DFT results

Calculations on n-type carriers in Péligot's salt (potassium chlorochromate) with r2SCAN with spin–orbit coupling (remark: The electrons are so heavy that they may hop rather than move in bands, which the calculation assumes) yield a Seebeck coefficient at 600 K (doping 1e+18 per cm³) of -827 μV/K, a Seebeck coefficient at 600 K (doping 1e+19 per cm³) of -629 μV/K, a Seebeck coefficient at 600 K (doping 1e+20 per cm³) of -431 μV/K and a Seebeck coefficient at 600 K (doping 1e+21 per cm³) of -235 μV/K. Calculations on electrons in Ag2HgSI2 (Cmc21) with HSE06 with spin–orbit coupling yield a Seebeck coefficient at 300 K (doping 1e+18 per cm³) of -326 μV/K, a Seebeck coefficient at 300 K (doping 1e+19 per cm³) of -146 μV/K and a Seebeck coefficient at 300 K (doping 1e+20 per cm³) of -39 μV/K. Calculations on n-type carriers in C$_{10}$H$_{8}$CdN$_{2}$O$_{4}$S (P$\bar{4}$2$_{1}$m) with r2SCAN with spin–orbit coupling (remark: The electrons are so heavy that they may hop rather than move in bands, which the calculation assumes) yield a Seebeck coefficient at 900 K (doping 1e+18 per cm³) of -758 μV/K, a Seebeck coefficient at 900 K (doping 1e+19 per cm³) of -560 μV/K, a Seebeck coefficient at 900 K (doping 1e+20 per cm³) of -360 μV/K and a Seebeck coefficient at 900 K (doping 1e+21 per cm³) of -151 μV/K. Calculations on InAsS$_{3}$ (Pnma) with r2SCAN+rVV10 and r2SCAN yield an electron Frohlich coupling of 1.26, an electron polaron binding of 34 meV, an electron polaron mass of 0.56 m_e and a mean longitudinal polar phonon of 28 meV. Calculations on Zr$_{2}$HfN$_{3}$ (P$\bar{3}$m1) with DFT (r2SCAN) yield a phonon energy below which half of the resistivity at 77 K lies of 19 meV. Calculations on rock-salt PbTe (Fm-3m) with DFT (r2SCAN) yield a band gap's slope at 300 K (by thermal expansion) of 0.11 meV/K, a band gap's zero point shift (by thermal expansion) of 6 meV and a band gap's shift at 300 K (by thermal expansion) of 36 meV. With r2SCAN and HSE06, we obtain for VCo$_{3}$Se$_{2}$S$_{2}$ (Cmm2) a strongest infrared line of 424 cm-1, a strongest infrared line's intensity of 64.8 km/mol, a total infrared intensity of 277 km/mol and a highest polar longitudinal frequency of 426 cm-1. Calculations on GdTaO4 (P2/c) (at 600 K) with DFT (r2SCAN) yield a cubic forces at classical thermal displacements percent of harmonic of 20, a four phonon percent of heat carrying phonons scattering of 8 and a tunnelling percent of conductivity of 13.